DFT results

amorphous In-Ga-Zn-O (In:Ga:Zn = 1:3:2), O atom (bonded to 2 Ga and 2 Zn; 3.55 Å from the defect) at interstitial H (charge +1; as a hydroxyl; nearest metals Zn at 2.4 Å, Zn at 2.5 Å, Ga at 2.6 Å, Zn at 2.7 Å and In at 2.7 Å) by r²SCAN (remark: such values missed their lab check; a learned potential made the glass) → nuclear quadrupole coupling constant C_Q of ¹⁷O -2.12 MHz, EFG asymmetry parameter η 0.80
Al0.83Sc0.17N (wurtzite), Y content 16.7% of cation sites, stress-free, one quasi-random Al32Sc8Y8N48 cell by r2SCAN+rVV10 (remark: this method missed its lab check) → thickness-mode electromechanical coupling coefficient kt² 16.4 %
amorphous InGaZnO4 (cooled at 270 K/ps), O vacancy (charge +1; the missing O was bonded to 1 In, 1 Ga and 2 Zn; nearest metals Ga at 1.9 Å, In at 2.2 Å, Zn at 2.4 Å, Zn at 2.6 Å and Ga at 3.4 Å) by HSE06 on r2SCAN geometries (remark: not checked against measurements; a learned potential made the glass; this form is never the stable one in HSE06) → RMS field spread σ_B of the whole In, Ga and H EPR hyperfine pattern about its center of gravity 92.1 mT, rms width of the whole ESR spectrum from In, Ga and H hyperfine coupling with the dominant nucleus omitted 40.2 mT, normalized participation ratio of the spin density (~170-atom cell) 0.034
gas-phase reaction Ir(EtCp)(chd) + H2 → IrH(chd) + EtCpH, chd: 1,3-cyclohexadiene by transition-state theory on ωB97M-V//PBE0-D3(BJ) (remark: not checked against measurements; the saddle lies below the separated products; oxidative addition wasn't searched) → log10 of the pseudo-first-order rate constant in s⁻¹ at 100 Pa of co-reactant and 200 °C -17.2, log10 of the pseudo-first-order rate constant in s⁻¹ at 100 Pa of co-reactant and 300 °C -12.3, log10 of the pseudo-first-order rate constant in s⁻¹ at 100 Pa of co-reactant and 400 °C -8.9
α-GeTe [R3m], B on Te's site by HSE → nearest-neighbour B–Ge distance, charge state -3 2.24 Å, Δr(B) from the lattice site, q = -3 0.18 Å
reaction [Pb(HO2)(H2O)4]⁺ ⇌ [Pb(HO2)(OH)(H2O)2] + H2O + H⁺ in aqueous solution, ligand, in any protonation state: peroxide by r2SCAN-D4/SMD//B3LYP-D4 with no outer waters and a literature proton hydration energy (remark: the same calculation in ωB97M-V/SMD missed its lab check; the method's mean absolute error on like measurements is 4.0 log units) → pK_a at 25 °C 6.9
non-polar orthorhombic (Pbcn) HfO2 with Ti on 6.25% of the cation sites, clamped to the polar phase's (111) plane at +2% biaxial strain, in its own lowest orientation, one quasi-random Hf30Ti2O64 cell by r2SCAN+rVV10 → Q_Bader(Ti), mean 2.38 e, Q_Bader(Hf), mean 2.74 e, Q_Bader(O), mean -1.36 e
Σ3 (111)[1-10] symmetric tilt CSL boundary in CsCl-type IrAl with Al substituted by S, one solute atom per 0.62 nm² by r²SCAN (remark: not checked against measurements; the fracture surfaces are metastable) → solute-induced change in the work of separation per solute atom in the Rice-Wang model, solute staying where cleavage leaves it (negative = embrittling) -2.32 eV, ΔW_sep (solute at its as-cleaved surface site) -0.60 J/m2, free-surface segregation energy ΔE_seg^FS in IrAl, relative to the solute on a substitutional bulk site, with the solute where cleavage leaves it (negative = segregation favored) -4.54 eV